At the r2SCAN level, migration of the C interstitial in orthorhombic titanium disilicide (TiSi2) [Fddd, #70] (with a the shortest axis and c the longest, at the highest saddle for diffusion along [100], C next to 3 Si and 2 Ti) shows a shortest C-Si interatomic distance of 1.88 Å, a shortest C-Ti interatomic distance of 2.01 Å, a separation of the carbon atom from the closest ideal C-neighboring silicon lattice site of 1.54 Å and a site-to-site distance d for the C jump of 1.18 Å.

At the r2SCAN level, the C interstitial at the (011) twin boundary of MnP-type NiSi (solute coverage of 1.51 nm⁻²) shows a nearest-neighbor C-Si distance (shortest) of 1.83 Å, a nearest-neighbor C-Ni distance (shortest) of 1.93 Å, a QTAIM (Bader) atomic charge of the C solute of -2.14 e and a change in grain boundary normal expansion with respect to the clean boundary of 0.16 Å.